Calculations on Cu2HgSnSe2S2 in C2 with HSE06 with spin-orbit coupling yield a linear coefficient of the valence edge's spin splitting in HSE06 of 0.60 eV Å, a linear coefficient of the conduction edge's spin splitting in HSE06 of 0.28 eV Å, an overall share of the conduction edge's spins on one axis in HSE06 of 68 %, an excess of the least direct gap over the band gap with spin-orbit coupling in HSE06 of 0.01 eV, an overall share of the valence edge's spins on one axis in HSE06 of 97 % and a valley splitting of the valence edge in HSE06 of 0.000 meV.